First-principles data

Q: What does r²SCAN+rVV10 give for Ni(001) on B2O3(01−11) (trigonal boria structure) (remark: this method failed a lab check: a work of adhesion's change between two substrates)?
A: The ideal work of separation (W_sep) is 0.61 J m-2, the work of adhesion (capped at twice the metal surface energy) is 0.61 J m-2 and the contact angle is 142 deg.

Q: What does r²SCAN+rVV10 give for the Co(0001)/TaN(001) (rock salt type) interface?
A: The equilibrium interface separation d_eq is 2.20 Å.

Task: estimate the r²SCAN+rVV10 result for the Li(110)/fluorite-structured ThO2(110) interface.
Answer: equilibrium interface separation d_eq 2.68 Å

Task: estimate the r²SCAN+rVV10 result for 1L GaS in contact with PdBi2.
Answer: unrelaxed work of separation W_sep 0.263 J m-2, interfacial separation d_int 3.601 Å, contact work function 3.839 eV and vacuum level (VL) shift due to the added sheet 0.070 eV

Q: What does r2SCAN give for a-Al2O3 covered by Zn3Ni (remark: a learned potential made the glass)?
A: The metal work function after separation from the dielectric is 4.108 eV and the unrelaxed work of separation is 0.796 J m-2.

Q: What does r²SCAN+rVV10 give for the Rh(001)/zircon-structured YPO4(100) interface (remark: this method failed a lab check: a work of adhesion's change between two substrates)?
A: The ideal work of separation (W_sep) is 1.00 J m-2, the work of adhesion (capped at twice the metal surface energy) is 1.00 J m-2 and the contact angle is 132 deg.

Task: estimate the r²SCAN+rVV10 with HSE06 band edges result for I41/amd Sn(100) on P42/mnm MnF2(101) (remark: this method failed a lab check: a barrier's change between two metals on one substrate).
Answer: n-type Schottky barrier height 2.08 eV and p-type Schottky barrier height 2.73 eV

Q: What does r²SCAN+rVV10 with HSE06 band edges give for tetragonal TaO2(110) deposited on hexagonal AlN(11-20) (remark: this method failed a lab check: a barrier's change between two metals on one substrate)?
A: The n-type Schottky barrier height is 2.25 eV and the p-type Schottky barrier height is 3.40 eV.

Q: What does r²SCAN+rVV10 with HSE06 band edges give for a rock-salt TmN(100)/hexagonal ZnO(10-10) heterostructure (remark: 4f levels left out)?
A: The valence-band edge of TmN above that of ZnO is 2.07 eV and the conduction-band edge of TmN above that of ZnO is 0.49 eV.

Task: estimate the r2SCAN result for a-HfO2 covered by crystalline MoC (remark: a learned potential made the glass; this method failed its lab check).
Answer: EWF 4.300 eV

Task: estimate the r2SCAN result for Ti2N on 4H-SiC(0001).
Answer: interface energy per unit area 1.62 J m-2

Q: What does HSE06 give for (010)-oriented NiSi contact on (001)-oriented silicon, with boron substituted for silicon at the interface (incorporated dose: 1.69x10^14 at/cm2) (remark: an idealized interface; the same calculation in r2SCAN failed its lab check)?
A: The electron barrier height is 0.81 eV and the SBH for holes is 0.34 eV.